{"compound": "L10 IrTi", "system": "(101) surface plane", "method": "r2SCAN", "remark": "on (101), O next to Ti, H to Ir and Ti", "barrier to splitting adsorbed H2O in r2SCAN [eV]": 0.26, "energy of H2O's fragments side by side in r2SCAN [eV]": -1.98, "transition-state energy for splitting H2O in r2SCAN [eV]": -0.757}
{"compound": "MgZrAg", "space_group": "P4/nmm", "system": "(001) surface", "method": "r2SCAN", "remark": "on (001), nearest to Mg", "barrier to splitting adsorbed H2O in r2SCAN [eV]": 0.44, "transition-state energy for splitting H2O in r2SCAN [eV]": -0.183}
{"compound": "body-centered cubic Ta", "system": "(211) surface plane", "method": "r2SCAN", "remark": "on (211)", "barrier to splitting adsorbed H2O in r2SCAN [eV]": 0.19, "transition-state energy for splitting H2O in r2SCAN [eV]": -0.745, "energy of H2O's fragments side by side in r2SCAN [eV]": -3.17}
{"compound": "Ti3Ta2MoB4", "space_group": "Amm2", "system": "(100) surface", "method": "r2SCAN", "remark": "on the TiTa2Mo side of (100), O next to Ta and Ti, H to Mo and Ti", "barrier to splitting adsorbed H2O in r2SCAN [eV]": 0.04, "transition-state energy for splitting H2O in r2SCAN [eV]": -0.996}
{"compound": "La₄SbTe₇", "space_group": "P4̄m2", "system": "(001) surface plane", "method": "r2SCAN", "remark": "on the first side of (001), O next to La, H to Te", "barrier to splitting adsorbed H2O in r2SCAN [eV]": 1.41, "barrier to splitting gaseous H2O in r2SCAN [eV]": 0.62, "energy of H2O's fragments side by side in r2SCAN [eV]": 0.41, "transition-state energy for splitting H2O in r2SCAN [eV]": 0.622}
{"compound": "In₇Pt₄La₃", "space_group": "C2/m", "system": "(100) surface plane", "method": "r2SCAN", "remark": "on (100), O next to La, H to La and Pt", "barrier to splitting adsorbed H2O in r2SCAN [eV]": 0.14, "transition-state energy for splitting H2O in r2SCAN [eV]": -0.686, "energy of H2O's fragments side by side in r2SCAN [eV]": -1.83}
{"compound": "ZnCu₂Y₂", "space_group": "Immm", "system": "(001) surface plane", "method": "r2SCAN", "remark": "on (001), O next to Y, H to Cu and Y", "barrier to splitting adsorbed H2O in r2SCAN [eV]": 0.35, "energy of H2O's fragments side by side in r2SCAN [eV]": -3.02, "transition-state energy for splitting H2O in r2SCAN [eV]": -0.648}
{"compound": "TiNbC2", "space_group": "R-3m", "system": "(10-14) surface", "method": "r2SCAN", "remark": "on (10−14), O next to Nb, H to C and Nb", "barrier to splitting adsorbed H2O in r2SCAN [eV]": 0.61, "barrier to splitting gaseous H2O in r2SCAN [eV]": 0.01, "transition-state energy for splitting H2O in r2SCAN [eV]": 0.015}